First-principles data

Crystal  Space group  Functional  Result
β-strontium cyanamide  -  HSE  calculated minimum direct band gap 5.37 eV
delafossite copper indium oxide  -  r²SCAN  calculated minimum direct band gap 1.18 eV
AlZn<sub>2</sub>CuS<sub>4</sub>  I-4  r²SCAN  electron effective mass for density of states calculations 0.225 m0; electron effective mass in the lightest direction 0.225 m0; electron effective mass in the heaviest direction 0.248 m0; CB to CB+1 separation ΔE at the CBM k-point 0.75 eV; hole density-of-states effective mass 3.111 m0; m<sub>h</sub>* along the lightest direction 1.289 m0
ThZr2GeO8  I-42m  r2SCAN with independent particles and HSE06's gap, at 589 nm  real part of the complex refractive index at 589 nm 2.08